Formula  Space group  Case  Theory  Nuclear quadrupole coupling constant CQ of ⁷³Ge [MHz]  Atomic spin population (Voronoi partitioning) [electrons]
rutile GeO2  P42/mnm  Ru on Ge's site, charge 0, spin 1, about D2h symmetry, nucleus: Ge with 6 O at 1.88 to 1.91 Å, 3.44 Å from the atom with the most spin, mean of 4 alike  PBEsol on HSE06 geometries  14.2  0.000